Simulation summary

Crystal, Space group, Case, Method, Remark, E_form [eV]
trigonal Au3Ag5In4, "P3m1, no. 156", "neutral vacant silver site (VAg) (next to 9 Ag and 3 In), 48-atom cell, from the pure elements", HSE06, doubtful: it includes the strain energy of another functional's geometry, 0.60
orthorhombic Nb6Mn5Ru, "Immm, no. 71", "neutral vacant manganese site (VMn) (site 1 of 3), 24-atom cell, from the pure elements", MACE-MPA-0 (machine-learned potential), -, 1.75
monoclinic Na2MnZrSe4, "P2/m, no. 10", "neutral interstitial zirconium (Zr_i), 32-atom cell, from the pure elements", PET-OMat-S (machine-learned potential), not the ground state, -0.78
orthorhombic CrPd3, "Fmmm, no. 69", "neutral vacant palladium site (VPd) (site 1 of 3), 32-atom cell, Pd-rich", SevenNet-0 (machine-learned potential), -, 1.32
monoclinic Al2B4PAs5, "Cm, no. 8", "neutral vacant arsenic site (VAs) (site 4 of 5), 36-atom cell, from the pure elements", r2SCAN, -, 2.58
SrCa2YSe4, P2/m, "neutral Ca-on-Y antisite, 32-atom cell, from the pure elements", rev-vdW-DF2, -, -0.68
tetragonal Zr2TiNbN4, "P4mm, no. 99", "neutral vacant titanium site (VTi), 32-atom cell, from the pure elements", PBEsol, doubtful, 2.87
H2Ti6O13, C2/m, "neutral Ti vacancy (site 3 of 3), 42-atom cell, from the pure elements", LDA, doubtful: it includes the strain energy of another functional's geometry, 13.90